According to r²SCAN, GaAlAs2 (P-4m2) with Be on 3.12% of the Al sites (3.4×10²⁰ cm⁻³) (ordered alloy, periodic array of neutral dopants, at the undoped r2SCAN lattice, no spin-orbit coupling) (remark: the same calculation in HSE06 missed its lab check) has a c-axis optical effective mass of the pure host with the Fermi level rigidly shifted to give the same hole density of 0.465 mₑ and an optical mass for E ⊥ c in the rigid-band model of the undoped crystal at matched hole density of 0.469 mₑ.

According to r²SCAN, Te-doped InN (P63mc, 1.39% of N sites substituted, 4.5×10²⁰ cm⁻³) (periodically doped with neutral impurities, r2SCAN cell parameters from before doping, excluding SOC) (remark: the same calculation in HSE06 missed its lab check) has a c-axis optical effective mass of the undoped host at the same electron density in the rigid-band approximation of 0.314 mₑ and an optical effective mass for E ⊥ c (pure host, rigid bands, equal electron count) of 0.344 mₑ.